First-principles data

Cu6Br2FI3 (P31m)
functional: DFT (PBEsol)
mean atomic volume: 22.5 Å³/atom

Ga2InP2As (Imm2)
functional: DFT (r2SCAN)
computed E_g^dir: 1.167 eV

(001)-oriented Co5Pt surface (P2/m), 18.4-Å-thick slab
functional: DFT (PBEsol)
computed E_gap: 0.00 eV

Hf2ZrS3Se3 (Cm), sheet, number of layers: 2
functional: PBE+D3(BJ)
mean nearest-neighbour distance: 2.584 Å
thickness between the outermost atoms: 9.194 Å
average interlayer spacing: 5.952 Å